According to HSE06, Pt$_2$NbZr$_5$ (P-4m2, No. 115) (remark: doubtful: it includes the strain energy of another functional's geometry) has an enthalpy of mixing ΔH$_{mix}$ from the Pm-3n end members Nb$_3$Pt and Zr$_3$Pt of 1.436 meV/atom.